Calculated properties

PBE+D3(BJ) run on monoclinic HfS2Se2Ti (Pm), two-dimensional (2D) nanosheet, 3 layers finished: mean nearest-neighbour distance = 2.496 Å, out-of-plane distance between the outermost atoms = 14.76 Å, average interlayer spacing = 5.848 Å
DFT-PBE run on monoclinic AgCuO2 (C2/m), (0 1 0) facet, 8.5 Å film finished: mean nearest-neighbour distance = 1.947 Å, separation of the film's two opposite outermost atomic planes = 7.745 Å, closest atom–atom distance = 1.837 Å